compound  symmetry  case  functional  remark  result
α-cristobalite SiO2(101) with 4.9 single silanols per nm²  -  band of the bend of OH bonded to Si (the higher in wavenumber of 2 such; one mode per cell) at the reacting site after the step O-Hf(C5H5)(OH)2* + H2O → O-Hf(OH)3* + CpH (earlier: HfCp(NMe2)3 binds at O-H and loses NMe2 as HNMe2, then H2O replaces the grafted group's NMe2 with OH, releasing HNMe2 (twice)), 1.6 nm² cell  PBEsol  not checked against measurements; the product may have lower forms; rough, from few k-points  infrared band strength per cell, summed over the two in-plane axes 110 km/mol
gas-phase dissociation MoO2Cl2(thf) → MoOCl2(thf) + O  -  thf: tetrahydrofuran  B2GP-PLYP-D3(BJ)//ωB97X-D3(BJ)  not checked against measurements; a ground state's spin is unsure  bond dissociation energy D_0 5.97 eV
Mo1 Si2  I4/mmm  free-standing (110) slab, 2.27 nm thick,, 10-layer slab  RPBE on rescaled r2SCAN geometries  not checked against measurements  formation energy per atom relative to the parent bulk crystal at 0 K 0.152 eV per atom; surface excess energy based on nominal area at 0 K 2.02 J/m2
ordered Hf0.5Zr0.5O2  Pc  Al_Zr-H_i, M_tot = 1 μ_B at q = +1, M_tot = 0 μ_B at q = 0  HSE06  the same atoms are lower as another defect  mass-weighted lattice relaxation ΔQ between the +1 and 0 charge states 3.80 amu^½ Å; largest shift in atomic position between the relaxed +1 and 0 charge states 0.37 angstrom
amorphous In-Ga-Zn oxide (In:Ga:Zn = 1:3:2)  -  hydroxyl's O at interstitial H (charge +1)  r2SCAN with half a core hole  such values missed their lab check; a learned potential made the glass; some sites include a lasting rearrangement of the glass  average shift in the center of gravity of the O K-edge absorption relative to the same atom without the defect (3 sites with 1 In and 1 Zn nearest neighbors) 1.13 eV; average shift in the center of gravity of the O K-edge absorption relative to the same atom without the defect (5 sites with 1 In and 2 Zn nearest neighbors) 1.34 eV
bare Ir(111)  -  band of the twist of NH2 bonded to two Ir (the higher in wavenumber of 2 such; one mode per cell) at the reacting site after the step N2H4 → NH2* + NH2* (N2H4 dissociates at its N-N bond), 1.0 nm² cell  r2SCAN+rVV10  not checked against measurements; the product may have lower forms  IR intensity per cell with the field normal to the surface 0.0 km/mol
bare RuAl(110)  -  ordered monolayer of the phosphonic acid C11H25O4P (R-PO(OH)2 → RPO3H* + ½ H2, R = 11-hydroxyundecyl), 3.99 molecules per nm², 1 per cell  rev-vdW-DF2  r2SCAN+rVV10's magnetism here may be an artefact  number of gauche torsions along the tails, Ng 0 per cell; average number of bonds to the surface 2 per molecule; O_ads–Al_surf bond distance 1.91 angstrom; O_ads–Ru_surf bond distance 2.19 angstrom
benzene adsorbed on bare monoclinic HfO2(-111)  -  molecular adsorption, coverage 0.76 nm⁻²  r2SCAN+rVV10  -  adsorption energy (negative if bound) -0.93 eV